{"formula": "SnSi3", "sg": "P3m1", "case": "neutral silicon self-interstitial, silicon-rich, 48 atoms/cell", "xc": "DFT (r2SCAN)", "formation energy [eV]": 2.72}
{"formula": "Ca3Mg4", "sg": "I4/mmm", "case": "(101) slab, 3.7 Å thick", "xc": "DFT (r2SCAN)", "N(E) within ~0.2 eV of EF [states/eV per atom]": 1.021}
{"formula": "AgTl2CrCl6", "sg": "C2/m", "xc": "DFT (r2SCAN)", "largest local spin magnetic moment μ_spin [μB]": 2.840}
{"formula": "Ni2AuCuSn4", "sg": "P-3m1", "case": "tin-site cadmium (next to 3 Cu and 3 Ni), 1 in every 16 substituted", "xc": "r2SCAN+SOC", "remark": "doubtful: it includes the strain energy of another functional's geometry", "substitutional energy [eV]": 0.52}
{"formula": "LaPtAs", "sg": "P-6m2", "case": "lanthanum-site barium, 1 in every 12 substituted", "xc": "vdW-DF-C09", "N(E) within ~0.4 eV of EF [states/eV per atom]": 0.376}
{"formula": "Pd2CuSn", "sg": "P4/mmm", "case": "neutral tin on the copper site, 32-site supercell, all Δμ = 0 relative to the elemental phases", "xc": "DFT (r2SCAN)", "formation energy [eV]": 1.05}
{"formula": "Pt2PdSi4", "sg": "R-3m", "case": "neutral silicon vacancy (6-fold site), 28-atom supercell", "xc": "hybrid DFT (HSE06)", "N(E) within ~0.4 eV of EF [states/eV per atom]": 0.255}
{"formula": "TiCuAl", "sg": "I4mm", "case": "copper-site silver, 1 in every 9 substituted", "xc": "DFT (r2SCAN)", "substitutional energy [eV]": 0.61}
{"formula": "Mg4LaIr2", "sg": "P42/mnm", "xc": "DFT (PBEsol)", "ΔEf [eV atom⁻¹]": -0.36}
{"formula": "hafnium pyrovanadate", "sg": "Pa-3", "case": "hafnium-site zirconium, 1 in every 4 substituted", "xc": "hybrid DFT (HSE06)", "theoretical largest Eg near the Fermi energy [eV]": 4.112, "theoretical energy separation between the highest filled and lowest empty states [eV]": 4.112}
{"formula": "L12 TiPd3", "case": "titanium-site vanadium, 1 in every 8 substituted", "xc": "TM", "spin polarisation of the electronic states near the Fermi level [%]": 22.46, "largest local spin magnetic moment μ_spin [μB]": 1.724}
{"formula": "K16BC15", "sg": "P2", "xc": "WC", "largest local spin magnetic moment μ_spin [μB]": 0.550}
{"formula": "L12 trinickel aluminide", "case": "neutral nickel vacancy, nickel-rich, 32 atoms/cell", "xc": "DFT (PBEsol)", "formation energy [eV]": 1.83}
{"formula": "B2 ScAu", "case": "(110) slab, 14.2 Å thick", "xc": "DFT (r2SCAN)", "remark": "doubtful: the cells may differ in a second way, such as a distortion that only some of them made, so their differences needn't come from the stated change", "mean distance to the closest neighbouring atom [Å]": 2.850, "minimum nearest-neighbour distance [Å]": 2.803}
{"formula": "InGaBi2", "sg": "I-42d", "xc": "hybrid DFT (HSE06)", "theoretical VBM–CBM gap [eV]": 0.00}
{"formula": "Ge2Te3S", "sg": "C2", "xc": "MACE-MPA-0 (machine-learned potential)", "remark": "doubtful: it relaxed to a cell whose proportions differ from the given one's by over 8%", "G_VRH [GPa]": 8.09, "Hill Young's modulus EH [GPa]": 20.97, "largest normal-mode wavenumber at the simulation cell's Brillouin-zone center [cm-1]": 330.4, "alloy formation enthalpy from the I-42d parent compounds GeS2 and GeTe2 [meV atom⁻¹]": 0.416, "Poisson's ratio νH in the Hill approximation": 0.296, "longitudinal wave velocity of the polycrystalline aggregate [km s⁻¹]": 2.445}
{"formula": "copper indium telluride", "sg": "Pmn21", "case": "(100) slab, 6.6 Å thick", "xc": "DFT (PBEsol)", "ionisation energy [eV]": 4.77}
{"formula": "In4PAsSb2", "sg": "I-42m", "case": "neutral phosphorus self-interstitial, 32-atom supercell", "xc": "BEEF-vdW", "theoretical energy separation between the highest filled and lowest empty states [eV]": 0.000}
{"formula": "Cd5SSe4", "sg": "I-4m2", "xc": "SCAN+rVV10", "hole effective mass (harmonic mean over directions) [m_e]": 0.239}
{"formula": "Ti2PdZn", "sg": "I4/mmm", "xc": "DFT (r2SCAN)", "a [Å]": 3.898, "lattice parameter c [Å]": 8.042}
{"formula": "Mg3Rh2Zn4", "sg": "C2/m", "case": "(100) slab, 8.3 Å thick", "xc": "DFT (r2SCAN)", "surface energy per unit area [J m-2]": 1.49}
{"formula": "ZrRhAu", "sg": "I4mm", "xc": "DFT (PBEsol)", "mean atomic volume [A^3/atom]": 17.2}
{"formula": "FeIrPt6", "sg": "I4/mmm", "case": "(100) slab, 7.7 Å thick", "xc": "DFT (PBEsol)", "workfunction [eV]": 5.51}
{"formula": "Nb5In", "sg": "P4/mmm", "case": "(110) slab, 7.2 Å thick", "xc": "hybrid DFT (HSE06)", "theoretical VBM–CBM gap [eV]": 0.00}